First-principles data

Task: estimate the rVV10 result for KGaSSe (C2/m).
Answer: average electron effective mass 0.19 m0

Q: What does HLE17 give for Zn4Se2STe (Pm, No. 6)?
A: The average electron effective mass is 0.19 m0.

Task: estimate the PBEsol+D3(BJ) result for GaAl4N5 (I-4) (remark: doubtful).
Answer: average electron effective mass 0.37 m0

Task: estimate the LAK result for Bi2Au3Na2Cs (R-3m, No. 166) (remark: doubtful: it relaxed to a cell whose proportions differ from the given one's by over 8%).
Answer: average electron effective mass 0.19 m0

Q: What does r2SCAN+rVV10+SOC give for HfNF (R-3m, No. 166)?
A: The average electron effective mass is 0.95 m0.

Q: What does WC give for LiZrRhPb (F-43m)?
A: The average electron effective mass is 2.55 m0.

Task: estimate the DFT-PBEsol result for CaPbCdO2ICl (Cm).
Answer: average electron effective mass 0.77 m0

Task: estimate the vdW-DF3-opt1 result for BiNb2Na3O9 (P-3m1, No. 164).
Answer: average electron effective mass 0.37 m0